{"formula": "loss of one N atom from adsorbed NH2N to the Ir(211) surface, leaving NH2* and N*", "xc": "harmonic transition-state theory on RPBE//rev-vdW-DF2", "log10 of the forward rate constant in s⁻¹ (200 °C)": 5.2, "log10 of the forward rate constant in s⁻¹ (300 °C)": 6.5, "log10 of the forward rate constant in s⁻¹ (400 °C)": 7.3, "log10 of the backward rate constant in s⁻¹ (300 °C, per site at unit coverages)": -6.7}
{"formula": "the reaction HCO* → CO* + H* on Al-terminated RuAl(100)", "xc": "harmonic transition-state theory on optB88-vdW//rev-vdW-DF2", "remark": "the same calculation in rev-vdW-DF2 missed its lab check on barriers", "log10 of the forward rate constant in s⁻¹ (200 °C)": 7.2, "log10 of the forward rate constant in s⁻¹ (300 °C)": 8.5, "log10 of the forward rate constant in s⁻¹ (400 °C)": 9.4, "log10 of the backward rate constant in s⁻¹ (300 °C, per site at unit coverages)": 10.3}
{"formula": "cyclo[C(CHCH)CCCHCHCH]* + O* → cyclo[C(CHC)CCCHCHCH]* + OH* on Mo(321)", "xc": "harmonic transition-state theory on optB88-vdW//rev-vdW-DF2", "remark": "the same calculation in rev-vdW-DF2 missed its lab check on barriers", "log10 of the forward rate constant in s⁻¹ (200 °C, per site at unit coverages)": 2.0, "log10 of the forward rate constant in s⁻¹ (300 °C, per site at unit coverages)": 4.0, "log10 of the forward rate constant in s⁻¹ (400 °C, per site at unit coverages)": 5.3, "log10 of the backward rate constant in s⁻¹ (300 °C, per site at unit coverages)": 6.0}
{"formula": "cyclo[CCHCHCHCH](a) → cyclo[CCCHCHCH](a) + H(a) step on a Mo3Si(110) slab with Si termination", "xc": "harmonic transition-state theory on rev-vdW-DF2", "remark": "this method missed its lab check on barriers", "log10 of the forward rate constant in s⁻¹ (200 °C)": 3.8, "log10 of the forward rate constant in s⁻¹ (300 °C)": 5.5, "log10 of the forward rate constant in s⁻¹ (400 °C)": 6.7, "log10 of the backward rate constant in s⁻¹ (300 °C, per site at unit coverages)": 8.6}